The (112) surface plane of AgCdInS₃ (space group Cm, No. 8) was studied in r2SCAN+rVV10, where its surface formation energy equals 0.58 J/m².
CNb₄P₃ (space group P6₃/mmc, No. 194) (spin-orbit: if heavy) was studied in isotropic Eliashberg theory in r2SCAN, where its r2SCAN superconducting transition temperature from isotropic Eliashberg theory including any spin-orbit correction equals 0.0 K.
hexagonal delafossite CuO₂Y (temperature: 300) was studied in Boltzmann equation in the hybrid HSE06, where its κl,avg (HSE06, T = 300 K) equals 28.1 W/m-K, its lattice contribution to the thermal conductivity at 300 K, minimized over direction (Boltzmann equation, HSE06 hybrid functional) equals 23.32 W/m-K, its HSE06 Boltzmann-transport lattice thermal conductivity anisotropy (highest/lowest direction) at 300 K equals 1.61, its average phonon linewidth-to-frequency ratio at 300 K from the Boltzmann transport equation with HSE06 equals 1.53 % and its off-diagonal share of the lattice thermal conductivity at 300 K in an HSE06 BTE calculation equals 0.48 %.
Within r²SCAN, GaKO₂ (space group I-42d, No. 122) is found to have a ΔEf of -2.04 eV per atom.
BPSe4 (space group I222) was studied in HSE, where its calculated min. direct gap equals 1.89 eV.
Within r²SCAN, O₃SrZn₂ (space group Immm, No. 71) is found to have an atomic volume of 12.3 A^3/atom.
Within r²SCAN, AlAs₃HfO₁₂Tl₂ (space group P2₁3, No. 198) (temperature: 300) is found to have a κL along the highest-κ direction at 300 K (r2SCAN, BTE) of 0.97 W/m-K, an average LTC at 300 K excluding isotope scattering, from r2SCAN Boltzmann transport calculations of 0.97 W/m-K, a r2SCAN BTE 4ph share of heat-carrying phonon scattering at T = 300 K of 16.7 %, a phonon mean free path at 50% cumulative lattice thermal conductivity at 300 K (BTE, r2SCAN) of 31.0 nm, a κL along a at 300 K (BTE, r2SCAN) of 0.97 W/m-K and a b-axis κl at T = 300 K obtained by solving the BTE with the r²SCAN functional of 0.97 W/m-K.
Within r2SCAN+U, the (01-12) surface plane of B₂NiO₆Sn (space group R-3, No. 148) is found to have a surface formation energy of 1.17 J/m².
GaIn₃Se₃Te (space group R3m, No. 160) was studied in HSE, where its calculated VBM–CBM gap equals 1.22 eV.
As₂CaRh₂ (space group I4/mmm, No. 139) (spin-orbit: if heavy) was studied in anisotropic Eliashberg theory in r2SCAN, where its anisotropic Migdal–Eliashberg critical temperature Tc (r²SCAN, SOC-corrected where applicable) equals 3.1 K.
Within r2SCAN+rVV10, CuBe2BS4 (space group Pmn21) is found to have a κL along the highest-κ direction at 300 K (r2SCAN, BTE) of 21.14 W/m-K.
As measured, Zr (P63/mmc) has a work function of 4.1 eV (thermionic emission). Within r2SCAN+D4, the (10-17) surface plane of Zr (space group R-3m, No. 166) is found to have a work function of 3.85 eV.
C₂CdTi₃ (space group P3m1, No. 156) was studied in r²SCAN, where its atomic volume equals 13.4 A^3/atom.
Within r2SCAN+U, NiO₄Rh₂ (space group Imma, No. 74) is found to have a modulus of elasticity in shear of 51 GPa and a Young's modulus of 142 GPa.
Within r2SCAN+U, Dy₂MoO₆ (space group C2/c, No. 15) is found to have a ΔEf of -3.21 eV per atom.
Within r²SCAN, Mn₃O₇Zn (space group R-3, No. 148) is found to have a ΔEf of -1.94 eV per atom.
C₆In₄Te₅ (space group P-3m1, No. 164) was studied in r2SCAN+rVV10, where its atomic volume equals 23.8 A^3/atom.
Within r2SCAN+rVV10, CsK₂P₄Pd₂Rb (space group Amm2, No. 38) is found to have a ΔEf of -0.65 eV per atom.
Within r²SCAN, the (110) surface plane of B₇BeZr₄ (space group Cmm2, No. 35) is found to have a surface formation energy of 3.09 J/m².
Within r2SCANh, BaSrW2O2N4 (space group Pc) is found to have an electronic contribution to the dielectric constant of 6.84, a lowest optical phonon frequency ω_opt(Γ) of 96 cm^-1 and a wavenumber of the highest vibrational mode at the Brillouin zone center with TO–LO splitting of 1056 cm^-1.
Within r2SCAN+rVV10, AsCaIr₄Sb₉Sn₂ (space group P1, No. 1) is found to have a ΔEf of -0.46 eV per atom.
Be₆C₂MnN₂ (space group R-3m, No. 166) was studied in r²SCAN, where its calculated VBM–CBM gap equals 1.48 eV.
Within r²SCAN, CuDyPdSi₂ (space group I-4m2, No. 119) is found to have an electrical resistivity due to phonon scattering at 300 K in the direction of highest conductivity, calculated with r²SCAN of 8.34 micro-ohm cm, a ρ_max/ρ_min over crystal directions in r2SCAN of 1.61, an electrical resistivity due to phonon scattering at 77 K, calculated with Ziman's formula and the r2SCAN functional of 1.67 micro-ohm cm, a r2SCAN relative temperature coefficient of the electron-phonon resistivity, d(ln ρ)/dT, at 300 K of 0.376 % per K, a Drude momentum relaxation time at T = 300 K calculated with r²SCAN of 14.1 fs and a plasma energy ħω_p (r2SCAN) of 5.58 eV.
Within r²SCAN, Sc2GaAl (space group Amm2) is found to have a calculated VBM–CBM gap of 0.00 eV.
Within Boltzmann equation in r2SCAN, GeNi₃O₈ (space group R-3m, No. 166) (temperature: 300) is found to have an isotropic average of the lattice thermal conductivity at 300 K at the r2SCAN level of 56.0 W/m-K, a κ_lat along the lowest-conductivity axis (T = 300 K, BTE, r²SCAN) of 53.30 W/m-K, a r2SCAN Boltzmann-transport lattice thermal conductivity anisotropy (highest/lowest direction) at 300 K of 1.15, a mean phonon Γ/ω at 300 K (r2SCAN BTE) of 0.40 % and a relative coherence contribution to the lattice thermal conductivity at 300 K (BTE, r2SCAN) of 0.00 %.
BiMg₃₀O₃₂ (space group P4/mmm, No. 123) was studied in r²SCAN, where its ΔEf equals -2.83 eV per atom.
Within r²SCAN, AgAs₂CsGePt₉ (space group Amm2, No. 38) is found to have a K0 of 92 GPa.
Within r²SCAN, Sc3Hf3Os4Ir2 (space group P-3m1) is found to have a magnetic moment per atom of 0.00 Bohr magnetons per atom.
Within r²SCAN, the (10-10) surface plane of BeGe₂Os₃Sc₃ (space group P-62m, No. 189) is found to have a work function of 3.87 eV.
Li₃O₄Ta (space group P2/c, No. 13) was studied in r²SCAN, where its ΔEf equals -2.71 eV per atom.
Within a photodiode's simulation (drift-diffusion, with HSE06's gap and AMSET on r2SCAN's bands), IrPSe (space group Pca2₁, No. 29) (wavelength: 430, thickness: 400, diameter: 20, bias: 0.8, gap: HSE06, bands: semilocal) is found to have a photodiode 3 dB bandwidth of 24.57 GHz, a QE at 430 nm of 99 %, a bandwidth × quantum efficiency of 24.39 GHz and a saturation photocurrent density of 9001.9 A/cm².
B₂HfO₆Sr (space group R-3, No. 148) (temperature: 300) was studied in Boltzmann equation in PET-MAD, on a structure that the potential relaxed and DFT didn't, where its MLIP-BTE fraction of phonon thermal conductivity arising from intermode tunneling at 300 K equals 6.83 %, its 4ph share of the total scattering rate of heat-carrying phonons at 300 K (phonon BTE with an ML potential) equals 10.3 %, its phonon mean free path at which the normalized cumulative κL reaches 0.5 (BTE with an MLFF, T = 300 K) equals 15.8 nm, its MLIP lattice thermal conductivity in the a direction at 300 K from the phonon BTE equals 4.09 W/m-K, its lattice thermal conductivity along the b axis at 300 K from the Boltzmann transport equation with a machine-learning potential equals 4.09 W/m-K and its κL along c at 300 K (MLIP-BTE) equals 3.55 W/m-K.